Calculated properties

crystal & symmetry & system & functional & remark & phonon frequency (below which 50% of the heat is carried) [THz] & phonon mean free path (below which 50% of the heat is carried) [nm] \\
\hline
cubic carbon & Fd3̄m & interstitial hydrogen (Hᵢ), neutral, 1 unpaired electron, 1e20 defects/cm³, 300 K, relaxation-time approximation & PBEsol (partly with r2SCAN force constants) + T-matrix and Boltzmann transport & the same calculation in r2SCAN missed its lab check; leaves out scattering by the defect's spin or reorientation; from a small supercell, whose images affect the defect strongly & 8.2 & 920 \\